Simulation summary

With LAK ΔSCF on r2SCAN geometries, we obtain for a Zn atom (with a share of the trapped electrons; neighbours O at 1.92, 1.95 and 1.99 Å; nearest metal In at 2.68 Å; 1.59 Å from the defect) at an O vacancy (charge 0; the missing O was bonded to 1 In and 3 Zn; nearest metals Zn at 1.6 Å, In at 1.6 Å, Zn at 2.3 Å, Zn at 3.0 Å and Zn at 3.1 Å) in low-density a-InGaZnO4 model with ρ = 4.75 g·cm⁻³ (remark: not checked against measurements; a learned potential made the glass; includes a lasting rearrangement of the glass) a core-level Zn 2p binding-energy shift (relative to its element's mean in the defect-free film) of -0.39 eV.